First-principles data

We ran r2SCAN meta-GGA on neutral Nb(W) in Mo5NbW2 (I4/mmm) (relative to the pure elements, supercell of 32 atoms) and found that its formation enthalpy is -0.32 eV.

We ran r²SCAN+SOC on neutral Ti(i) in C5Ti4Zr2 (R-3m) (relative to the pure elements, supercell of 33 atoms) (remark: doubtful: it includes the strain energy of another functional's geometry) and found that its formation enthalpy is 1.96 eV.

When a neutral Ta vacancy (next to 7 Pt, 1 Rh and 4 Ta) in Ta6RhPt5 (Immm) (36-atom cell, from the pure elements) is calculated with SOGGA (remark: doubtful: it includes the strain energy of another functional's geometry), the formation enthalpy is 2.96 eV.

When neutral Sn(Rh) in Rh3SnSr2 (R-3m) (relative to the pure elements, supercell of 24 atoms) is calculated with PET-MAD-S 1.6 (machine-learned potential), the formation enthalpy is -0.28 eV.

We ran MS0 on neutral V(Sc) (14-fold site) in Ir5Sc4Y (P4/mmm) (relative to the pure elements, supercell of 40 atoms) (remark: doubtful: it includes the strain energy of another functional's geometry) and found that its formation enthalpy is 4.52 eV.

We ran DFT (PBEsol) on neutral C(i) in HfNi2Si3 (C2/m) (relative to the pure elements, supercell of 48 atoms) and found that its formation enthalpy is 2.16 eV.

When neutral V(In) (site 1 of 3) in InN2Sc (P4mm) (relative to the pure elements, supercell of 48 atoms) is calculated with vdW-DF2 (remark: doubtful: it includes the strain energy of another functional's geometry), the formation enthalpy is 2.52 eV.

When neutral V(As) (site 2 of 3) in As5Ga2In4Sb (P2) (relative to the pure elements, supercell of 24 atoms) is calculated with WC (remark: doubtful: it includes the strain energy of another functional's geometry), the formation enthalpy is 2.42 eV.

We ran r2SCAN meta-GGA on neutral V(Ga) (site 3 of 4) in Ga4InN5 (Cm) (relative to the pure elements, supercell of 30 atoms) and found that its formation enthalpy is 7.33 eV.

We ran HSE06 hybrid DFT on neutral N(C) in CHfN3Zr3 (Pm-3m) (relative to the pure elements, supercell of 32 atoms) (remark: doubtful: it includes the strain energy of another functional's geometry) and found that its formation enthalpy is -1.38 eV.

When neutral Ga(P) (next to 2 Ga and 2 In) in Ga2InP3 (P2) (relative to the pure elements, supercell of 24 atoms) is calculated with r²SCAN+D3(BJ) (remark: doubtful), the formation enthalpy is 2.30 eV.

We ran r²SCAN+D3(BJ)-ATM on neutral Ir(i) in Na2IrF6 (disodium hexafluoroiridate) (P-31m) (relative to the pure elements, supercell of 27 atoms) and found that its formation enthalpy is 2.82 eV.

We ran PET-OMat-S (machine-learned potential) on neutral V(Pd) (site 1 of 5) in AgMnPd14 (P4/mmm) (relative to the pure elements, supercell of 32 atoms) and found that its formation enthalpy is 1.17 eV.

When neutral V(Mo) in MoSi2W (P4mm) (relative to the pure elements, supercell of 32 atoms) is calculated with r²SCAN+SOC (remark: doubtful: it includes the strain energy of another functional's geometry), the formation enthalpy is 3.75 eV.

We ran DFT (PBEsol) on a neutral H interstitial in KTaO3 (Pm-3m) (40-atom cell, from the pure elements) (remark: doubtful) and found that its formation enthalpy is 0.98 eV.

We ran OFR2 on neutral Ta(i) in NbO6Sr2Ta (P4/mmm) (relative to the pure elements, supercell of 30 atoms) (remark: doubtful: it includes the strain energy of another functional's geometry) and found that its formation enthalpy is 7.32 eV.

When neutral V(Eu) in EuLiPSe4 (Ama2) (relative to the pure elements, supercell of 28 atoms) is calculated with DFT (PBEsol), the formation enthalpy is 4.59 eV.

When neutral V(Se) (next to 1 Cu, 1 Sc and 2 Zr) in CuScSe4Zr (Imma) (relative to the pure elements, supercell of 28 atoms) is calculated with MACE-MPA-0 (machine-learned potential), the formation enthalpy is 2.72 eV.

When neutral V(Al) in AlPdTiZn (F-43m) (relative to the pure elements, supercell of 32 atoms) is calculated with SCAN+rVV10 (remark: doubtful: it includes the strain energy of another functional's geometry), the formation enthalpy is 1.72 eV.

We ran optB88-vdW on neutral O(i) in FeHO2 (P1) (relative to the pure elements, supercell of 32 atoms) (remark: doubtful: it includes the strain energy of another functional's geometry) and found that its formation enthalpy is 1.46 eV.

We ran DFT (PBEsol) on neutral Hf(Co) in CoHfP (Pnma) (relative to the pure elements, supercell of 24 atoms) (remark: doubtful: it includes the strain energy of another functional's geometry) and found that its formation enthalpy is 2.79 eV.

We ran r2SCAN meta-GGA on neutral In(Ir) (9-fold site) in In2Ir5Sn5 (I4mm) (relative to the pure elements, supercell of 36 atoms) and found that its formation enthalpy is 2.31 eV.

When neutral Ru(V) in PdRuV6 (Pm-3) (relative to the pure elements, supercell of 32 atoms) is calculated with r2SCAN meta-GGA, the formation enthalpy is -0.01 eV.

We ran DFT (PBEsol) on neutral Li(i) in Al7GaP8 (P3m1) (relative to the pure elements, supercell of 48 atoms) and found that its formation enthalpy is 0.42 eV.